Simulation summary

Task: estimate the r2SCAN with HSE06 band edges result for largely disordered Pd3Be on ZrO2, with 4.5 O/nm² at the interface (remark: a learned potential made the glass; doubtful).
Answer: Schottky barrier to the valence band 2.576 eV

Task: estimate the r2SCAN with HSE06 band edges result for Ti3Tl on amorphous HfO2 (remark: a learned potential made the glass; doubtful).
Answer: Schottky barrier to the valence band 4.187 eV

Task: estimate the r2SCAN with HSE06 band edges result for IrNb on Al2O3 (remark: a learned potential made the glass; doubtful).
Answer: Schottky barrier to the valence band 4.282 eV

Q: What does r2SCAN with hybrid band edges give for BaSiO3/GaN (remark: a learned potential made the glass)?
A: The valence-band offset (GaN minus BaSiO3) is 1.332 eV.

Q: What does r2SCAN with hybrid band edges give for NbYO4/GaN (remark: a learned potential made the glass)?
A: The valence-band offset (GaN minus NbYO4) is 1.336 eV.

Q: What does r2SCAN with HSE06 band edges give for crystalline Mo3ZrN4 on Al2O3, with 4.5 O/nm² at the interface (remark: a learned potential made the glass; doubtful)?
A: The Schottky barrier to the valence band is 3.007 eV.

Task: estimate the r2SCAN with HSE06 band edges result for crystalline Re3Ni on HfSiO4, with 7 O/nm² at the interface (remark: a learned potential made the glass; doubtful).
Answer: Schottky barrier to the valence band 3.36 eV

Task: estimate the r2SCAN with HSE06 band edges result for crystalline Mo3VC4 on ZrO2, with 4.5 O/nm² at the interface (remark: a learned potential made the glass; doubtful).
Answer: Schottky barrier to the valence band 3.775 eV

Task: estimate the r2SCAN with HSE06 band edges result for TaW on ZrO2 (remark: a learned potential made the glass; doubtful).
Answer: Schottky barrier to the valence band 3.944 eV

Q: What does r2SCAN with hybrid band edges give for Zn0.8Tm0.2O0.94N0.1/GaN (remark: a learned potential made the glass; 4f levels left out)?
A: The valence-band offset (GaN minus Zn0.8Tm0.2O0.94N0.1) is 0.13 eV.

Q: What does r2SCAN with hybrid band edges give for Al0.7Nb0.3O1.8/GaN (remark: a learned potential made the glass)?
A: The valence-band offset (GaN minus Al0.7Nb0.3O1.8) is 1.341 eV.

Task: estimate the r2SCAN with hybrid band edges result for Zr0.7Lu0.3O1.85/GaN (remark: a learned potential made the glass).
Answer: valence-band offset (GaN minus Zr0.7Lu0.3O1.85) 1.062 eV

Task: estimate the r2SCAN+rVV10 with HSE06 band edges result for P-3m1 PtSe2(0001) on Pnnm Bi2O2S(110) (remark: this method failed a lab check: a barrier's change between two metals on one substrate).
Answer: Schottky barrier to the valence band 0.52 eV

Task: estimate the r2SCAN with HSE06 band edges result for IrSr on Al2O3 (remark: a learned potential made the glass; doubtful).
Answer: Schottky barrier to the valence band 5.111 eV

Q: What does r2SCAN with hybrid band edges give for amorphous Hf0.8Be0.2O1.8 on 4H-SiC (remark: a learned potential made the glass)?
A: The valence-band offset (4H-SiC minus Hf0.8Be0.2O1.8) is 2.092 eV.

Q: What does r2SCAN with HSE06 band edges give for crystalline W on Al2O3, with 2 O/nm² at the interface (remark: a learned potential made the glass; doubtful)?
A: The Schottky barrier to the valence band is 3.964 eV.